First-principles data

[GGA-PBEsol] Heusler Pd2MnGe (remark: without LO-TO splitting): highest-frequency Γ mode without LO–TO splitting = 208 cm-1
[r²SCAN] AlFe2Si in P4/mmm, -3.6% isotropic strain within the (100) plane (remark: without LO-TO splitting): highest-frequency Γ mode without LO–TO splitting = 457 cm-1
[optB88-vdW] Sr2GeI6 in R-3m (remark: without LO-TO splitting): highest-frequency Γ mode without LO–TO splitting = 178 cm-1
[r²SCAN] AlAgMg2Se4 in I-42m, under biaxial strain of +2.4% in the (001) plane, other dimensions fixed (remark: without LO-TO splitting): highest-frequency Γ mode without LO–TO splitting = 336 cm-1
[HSE] Y3TiN4 in Pm (remark: without LO-TO splitting): highest-frequency Γ mode without LO–TO splitting = 588 cm-1
[r²SCAN] HfZr2TiO8 in Pm (remark: without LO-TO splitting): highest-frequency Γ mode without LO–TO splitting = 972 cm-1
[SOGGA] Rb4HClBr2 in P2/m (remark: without LO-TO splitting): highest-frequency Γ mode without LO–TO splitting = 448 cm-1
[r²SCAN] WZnAl2 in I-4m2, -2% biaxial strain in the (001) plane (remark: without LO-TO splitting): highest-frequency Γ mode without LO–TO splitting = 398 cm-1
[MACE-MPA-0 (machine-learned potential)] Al4W2Nb5Ti in I4mm, +1.2% shear deformation between [110] and [001] (remark: doubtful: the cells may differ in a second way, such as a distortion that only some of them made, so their differences needn't come from the stated change; without LO-TO splitting): highest-frequency Γ mode without LO–TO splitting = 310 cm-1
[GGA-PBEsol] Ag2AuY3 in P-3m1 (remark: without LO-TO splitting): highest-frequency Γ mode without LO–TO splitting = 147 cm-1
[GGA-PBEsol] In5P4Sb in I-4 (remark: without LO-TO splitting): highest-frequency Γ mode without LO–TO splitting = 329 cm-1
[GGA-PBEsol] Pt4Sc2Mg2B in I4/mmm (remark: without LO-TO splitting): highest-frequency Γ mode without LO–TO splitting = 595 cm-1
[SevenNet-0 (machine-learned potential)] InBaGeH in P3m1 (remark: without LO-TO splitting): highest-frequency Γ mode without LO–TO splitting = 836 cm-1
[PET-OMAD-S (machine-learned potential)] SnSi4C5 in Imm2 (remark: without LO-TO splitting): highest-frequency Γ mode without LO–TO splitting = 845 cm-1
[HSE06+D3(BJ)] K2ThBr6 in P-31m, -1% uniaxial strain along [11-20] (remark: without LO-TO splitting): highest-frequency Γ mode without LO–TO splitting = 181 cm-1
[PET-OMat-S (machine-learned potential)] CsCl-type PdMn, -2% isotropic strain within the (110) plane (remark: not the ground state; without LO-TO splitting): highest-frequency Γ mode without LO–TO splitting = 222 cm-1
[GGA-PBEsol] VCdAg2Te4 in I-42m (remark: without LO-TO splitting): highest-frequency Γ mode without LO–TO splitting = 275 cm-1
[GGA-PBEsol] Mg4ZnS2Te3 in R3m (remark: without LO-TO splitting): highest-frequency Γ mode without LO–TO splitting = 366 cm-1
[GGA-PBEsol] Cs2Al2N2S in C2/m (remark: without LO-TO splitting): highest-frequency Γ mode without LO–TO splitting = 690 cm-1
[WC] L12 InAg3 (remark: without LO-TO splitting): highest-frequency Γ mode without LO–TO splitting = 166 cm-1
[r²SCAN] CdHg3ZnS5 in R3m (remark: without LO-TO splitting): highest-frequency Γ mode without LO–TO splitting = 322 cm-1
[r²SCAN] Al3GaN3As in Cm (remark: without LO-TO splitting): highest-frequency Γ mode without LO–TO splitting = 650 cm-1
[r2SCAN+D3(BJ)] Zr3SSe5 in P3m1, under biaxial strain of +2% in the (0001) plane, other dimensions fixed (remark: without LO-TO splitting): highest-frequency Γ mode without LO–TO splitting = 300 cm-1
[GGA-PBEsol] BiLi2CsBr6 in R-3, -0.5% isotropic strain within the (10-10) plane (remark: without LO-TO splitting): highest-frequency Γ mode without LO–TO splitting = 257 cm-1
[GGA-PBEsol] Ga2Au2Ba in I4/mmm, +0.75% axial strain in the [001] direction (remark: without LO-TO splitting): highest-frequency Γ mode without LO–TO splitting = 165 cm-1
[HSE] Sb4O7 in P-1 (remark: without LO-TO splitting): highest-frequency Γ mode without LO–TO splitting = 803 cm-1
[r²SCAN] CdC2N2Se2 in C2/c (remark: without LO-TO splitting): highest-frequency Γ mode without LO–TO splitting = 2083 cm-1
[rVV10] VWS2Se2 in P-6m2 (remark: without LO-TO splitting): highest-frequency Γ mode without LO–TO splitting = 400 cm-1
[r²SCAN] ZnMn4SSeTe3 in Cm (remark: not the ground state; without LO-TO splitting): highest-frequency Γ mode without LO–TO splitting = 284 cm-1
[r²SCAN] HfGeS2 in R-3m (remark: without LO-TO splitting): highest-frequency Γ mode without LO–TO splitting = 356 cm-1
[HSE] Al4P3As in P-4m2 (remark: without LO-TO splitting): highest-frequency Γ mode without LO–TO splitting = 473 cm-1
[HSE] Ga2BaTe4 in Cccm, keeping the SrGa2Te4 lattice (remark: without LO-TO splitting): highest-frequency Γ mode without LO–TO splitting = 244 cm-1